Calculated properties

Q: What does r2SCAN+rVV10 give for Ge2MoS7 (space group P2, No. 3)?
A: The mass per unit volume is 3.32 g/cm3, the energy above the convex hull of competing phases is 65 meV atom⁻¹ and the cohesive energy (E_coh) is 4.04 eV/atom.

Task: estimate the DFT-r2SCAN result for Zr2Sr2N2S3 (space group C2/m, No. 12).
Answer: mass per unit volume 4.14 g/cm3, energy above the convex hull of competing phases 171 meV atom⁻¹ and cohesive energy (E_coh) 5.74 eV/atom

Task: estimate the DFT-r2SCAN result for Sr5O3 (space group Cmcm, No. 63).
Answer: mass per unit volume 3.70 g/cm3, energy above the convex hull of competing phases 31 meV atom⁻¹, cohesive energy (E_coh) 4.39 eV/atom and N(E_F) 0.15 per eV per atom

Task: estimate the r2SCAN+U result for Hf2FeCuO6 (space group Pc, No. 7).
Answer: mass per unit volume 7.77 g/cm3 and energy above the convex hull of competing phases 46 meV atom⁻¹

Task: estimate the DFT-r2SCAN result for VCuO3 (space group Im-3, No. 204).
Answer: mass per unit volume 5.74 g/cm3, energy above the convex hull of competing phases 76 meV atom⁻¹, cohesive energy (E_coh) 5.26 eV/atom and N(E_F) 0.27 per eV per atom

Q: What does DFT-r2SCAN give for Hf2GeO2 (space group Cmcm, No. 63)?
A: The mass per unit volume is 10.98 g/cm3, the energy above the convex hull of competing phases is 83 meV atom⁻¹, the cohesive energy (E_coh) is 6.93 eV/atom and the N(E_F) is 0.10 per eV per atom.

Task: estimate the DFT-r2SCAN result for CrTiB3 (space group Cmcm, No. 63).
Answer: mass per unit volume 5.14 g/cm3, energy above the convex hull of competing phases 48 meV atom⁻¹, cohesive energy (E_coh) 6.14 eV/atom and N(E_F) 0.46 per eV per atom

Task: estimate the DFT-r2SCAN result for PtIr3Mn2Cr2 (space group Pmm2, No. 25).
Answer: mass per unit volume 14.74 g/cm3, energy above the convex hull of competing phases 49 meV atom⁻¹, cohesive energy (E_coh) 5.44 eV/atom and N(E_F) 0.62 per eV per atom

Task: estimate the DFT-r2SCAN result for Pt9Si (space group P4/nmm, No. 129).
Answer: mass per unit volume 18.97 g/cm3, energy above the convex hull of competing phases 30 meV atom⁻¹, cohesive energy (E_coh) 5.79 eV/atom and N(E_F) 1.09 per eV per atom

Task: estimate the r2SCAN+rVV10 result for Au5CuSe3 (space group P-1, No. 2).
Answer: mass per unit volume 11.58 g/cm3, energy above the convex hull of competing phases 41 meV atom⁻¹, cohesive energy (E_coh) 3.52 eV/atom and N(E_F) 0.31 per eV per atom

Q: What does DFT-r2SCAN give for Cr6B (space group R-3m, No. 166)?
A: The mass per unit volume is 6.68 g/cm3, the energy above the convex hull of competing phases is 271 meV atom⁻¹, the cohesive energy (E_coh) is 3.72 eV/atom and the N(E_F) is 0.13 per eV per atom.

Q: What does DFT-r2SCAN give for Be4ZnMgN4 (space group R3m, No. 160)?
A: The mass per unit volume is 3.82 g/cm3, the energy above the convex hull of competing phases is 43 meV atom⁻¹ and the cohesive energy (E_coh) is 4.73 eV/atom.

Q: What does DFT-r2SCAN give for Ru5Mn3Nb (space group R3, No. 146)?
A: The mass per unit volume is 9.89 g/cm3, the cohesive energy (E_coh) is 5.32 eV/atom and the N(E_F) is 0.843 per eV per atom.

Task: estimate the DFT-r2SCAN result for SrAu2S2 (space group I41/amd).
Answer: mass per unit volume 7.42 g/cm3, energy above the convex hull of competing phases 2 meV atom⁻¹ and cohesive energy (E_coh) 3.96 eV/atom

Q: What does DFT-r2SCAN give for HfBa3O5 (space group C2, No. 5)?
A: The mass per unit volume is 6.91 g/cm3, the energy above the convex hull of competing phases is 8 meV atom⁻¹ and the cohesive energy (E_coh) is 6.23 eV/atom.

Q: What does r2SCAN+rVV10 give for SnBeN2 (space group Pmc21, No. 26)?
A: The mass per unit volume is 5.90 g/cm3 and the cohesive energy (E_coh) is 4.76 eV/atom.

Q: What does DFT-r2SCAN give for AlY3H4 (space group P4/mmm, No. 123)?
A: The mass per unit volume is 4.18 g/cm3, the energy above the convex hull of competing phases is -2 meV atom⁻¹, the cohesive energy (E_coh) is 3.88 eV/atom and the N(E_F) is 0.24 per eV per atom.

Q: What does r2SCAN+U+rVV10 give for CrCuF8 (space group P-1, No. 2)?
A: The mass per unit volume is 3.53 g/cm3 and the energy above the convex hull of competing phases is 13 meV atom⁻¹.

Q: What does DFT-r2SCAN give for HfInAuO5 (space group P4212, No. 90)?
A: The mass per unit volume is 10.34 g/cm3, the energy above the convex hull of competing phases is 126 meV atom⁻¹ and the cohesive energy (E_coh) is 5.23 eV/atom.

Q: What does DFT-r2SCAN give for CoMnAs (space group Pnma, No. 62)?
A: The mass per unit volume is 7.87 g/cm3, the energy above the convex hull of competing phases is 37 meV atom⁻¹, the cohesive energy (E_coh) is 3.90 eV/atom and the N(E_F) is 0.26 per eV per atom.

Q: What does r2SCAN+rVV10 give for SrBC2 (space group P21/c)?
A: The mass per unit volume is 3.74 g/cm3, the energy above the convex hull of competing phases is 30 meV atom⁻¹ and the cohesive energy (E_coh) is 6.19 eV/atom.

Task: estimate the DFT-r2SCAN result for GeMoO4 (space group C2/m, No. 12).
Answer: mass per unit volume 6.34 g/cm3, energy above the convex hull of competing phases 26 meV atom⁻¹, cohesive energy (E_coh) 5.42 eV/atom and N(E_F) 0.04 per eV per atom

Task: estimate the DFT-r2SCAN result for molybdenum monoxide (MoO) (space group I4132, No. 214).
Answer: mass per unit volume 7.99 g/cm3, energy above the convex hull of competing phases 61 meV atom⁻¹, cohesive energy (E_coh) 5.76 eV/atom and N(E_F) 0.56 per eV per atom

Task: estimate the r2SCAN+rVV10 result for ZnCd3Se4 (space group P-43m, No. 215).
Answer: mass per unit volume 5.57 g/cm3, energy above the convex hull of competing phases 9 meV atom⁻¹ and cohesive energy (E_coh) 2.80 eV/atom